First-principles data

According to rVV10, Pd_Sb in Sb2Se2Te [R-3m] (on 1 of 14 sublattice sites) (remark: doubtful) has a net spin magnetic moment per cell of 0.222 μB and a largest on-site spin moment of 0.067 μB. At the DFT-r2SCAN level, Sc_Nb in Nb2Zn3Ga [R-3m] (on 1 of 8 sublattice sites) shows a cell parameter a of 5.005 angstrom, a lattice parameter c of 12.49 angstrom, a doped-site bond distance d_avg, averaged over the 16 nearest neighbours of 3.014 angstrom and a relative variation of the volume per atom of 1.205 %. According to OFR2, Zn2Mo3O8 [P63mc] (remark: doubtful: this method may have relaxed the cell to another structure than the given one) has a near-Fermi-level density of states (DOS, window half-width ≈ 0.4 eV) of 0.086 states/eV per atom. According to DFT-PBEsol, a neutral Si vacancy in YbRh2Si2 [I4/mmm] (25-atom cell) (remark: doubtful) has a near-Fermi-level density of states (DOS, window half-width ≈ 0.4 eV) of 2.710 states/eV per atom. According to DFT-r2SCAN, neutral V_Ba (9-fold site) in Ba8Bi5Se [I-4] (28-atom supercell) has a near-Fermi-level density of states (DOS, window half-width ≈ 0.4 eV) of 0.729 states/eV per atom. According to DFT-r2SCAN, In_Hg (site 3 of 4) in Hg6SeTe5 [P2] (on 1 of 12 sublattice sites) has a cell parameter a of 7.885 angstrom, a lattice parameter b of 4.587 angstrom, a lattice parameter c of 10.43 angstrom, a doped-site bond distance d_avg, averaged over the 2 nearest neighbours of 2.826 angstrom and a relative variation of the volume per atom of -2.430 %. According to DFT-PBEsol, Zr5Ru4Ni [P4/mmm] has a near-Fermi-level density of states (DOS, window half-width ≈ 0.2 eV) of 0.614 states/eV per atom, a GH of 68.76 GPa, a Hill Young's modulus EH of 183.6 GPa, an elastic stiffness constant C11 of 320.7 GPa, an elastic stiffness constant C12 of 115.1 GPa and an elastic stiffness constant C13 of 135.2 GPa. At the GAM level, the (110) surface of Ti4Ta4W3 [C2/m] (8.9 Å film) (remark: doubtful: it includes the strain energy of another functional's geometry) shows a specific surface energy of 3.22 J/m^2. At the DFT-r2SCAN level, F_O (next to 2 V) in K2CoV2O7 [P-421m] (on 1 of 14 sublattice sites) shows a cell parameter a of 8.450 angstrom, a lattice parameter c of 5.604 angstrom, a doped-site bond distance d_avg, averaged over the 2 nearest neighbours of 1.912 angstrom and a relative variation of the volume per atom of 1.212 %. At the DFT-r2SCAN level, Al substituting for Co in Co2Pd5Ni4 [P2/m] (1 in 6) shows a near-Fermi-level density of states (DOS, window half-width ≈ 0.4 eV) of 0.969 states/eV per atom, a spin polarisation near the Fermi level of -60.11 %, a net spin magnetic moment per cell of 22.58 μB and a largest on-site spin moment of 2.057 μB. According to DFT-r2SCAN, the (10-10) Zr2Ni4InGa surface [P-3m1] (3.6 Å thin film) has a mean distance to the closest neighbouring atom of 2.399 angstrom, an extent of the slab's atomic coordinates along the surface normal of 2.298 angstrom and a shortest interatomic distance of 2.361 angstrom. At the DFT-PBEsol level, Ca2AlGeAs [P21/m] shows a bulk modulus K of 50 GPa. At the DFT-r2SCAN level, BaSrPo2 [P4/mmm] shows a GH of 17.68 GPa, a Hill Young's modulus EH of 44.18 GPa, a ΔH_mix relative to BaPo (Fm-3m) and SrPo (Fm-3m) of 20.42 meV atom⁻¹, a νH of 0.249, a speed of sound (longitudinal, polycrystalline) of 2.942 km/s and a speed of sound (shear waves, polycrystal) of 1.700 km/s. According to MACE-MPA-0 (machine-learned potential), Ni_Pt in Mg5YPt [Cmcm] (on 1 of 6 sublattice sites) has a substitution energy of 1.88 eV. At the rMS-RPBEl level, neutral V_Rh in SrRhGa3 [I4mm] (25-atom supercell) shows a near-Fermi-level density of states (DOS, window half-width ≈ 0.4 eV) of 0.508 states/eV per atom. According to DFT-PBEsol, F_O (next to 1 Sc and 2 V) in Sc2V3O8 [C2/m] (on 1 of 16 sublattice sites) has a near-Fermi-level density of states (DOS, window half-width ≈ 0.4 eV) of 0.477 states/eV per atom, a spin polarisation near the Fermi level of 64.11 %, a net spin magnetic moment per cell of 10.61 μB and a largest on-site spin moment of 1.410 μB. According to DFT-HSE06, the (110) Ag3Cu surface [P4/mmm] (8.0 Å thin film) (remark: doubtful) has a near-Fermi-level density of states (DOS, window half-width ≈ 0.2 eV) of 0.300 states/eV per atom. According to DFT-r2SCAN, the (10-10) YSc2S3 surface [P-3m1] (12.9 Å thin film) has a WF of 3.69 eV. At the DFT-r2SCAN level, Te_P in GaAl2PSb2 [Cm] (on 1 of 6 sublattice sites) shows a cell parameter a of 13.94 angstrom, a lattice parameter b of 4.248 angstrom, a lattice parameter c of 5.936 angstrom, a doped-site bond distance d_avg, averaged over the 4 nearest neighbours of 2.722 angstrom and a relative variation of the volume per atom of 2.120 %. According to rVV10, an ultrathin sheet of Ag2RuBr6 [R-3] (1L nanosheet) has a cleavage energy of 0.34 J/m^2. According to DFT-r2SCAN, Ta12SnAu3 [Fm-3] has a near-Fermi-level density of states (DOS, window half-width ≈ 0.4 eV) of 0.846 states/eV per atom and a ΔH_mix relative to Ta3Sn (Pm-3n) and Ta3Au (Pm-3n) of 0.420 meV atom⁻¹. At the DFT-PBEsol level, the (110) surface of NaLi2AsO4 [Pmn21] (8.4 Å film) shows an EA of 1.47 eV. According to DFT-r2SCAN, the (010) Y3Ni2Si2 surface [Immm] (8.1 Å thin film) has a mean distance to the closest neighbouring atom of 2.510 angstrom, an extent of the slab's atomic coordinates along the surface normal of 6.318 angstrom and a shortest interatomic distance of 2.235 angstrom. At the DFT-PBEsol level, the (110) HfNbIn surface [I4mm] (12.5 Å thin film) shows a WF of 4.52 eV.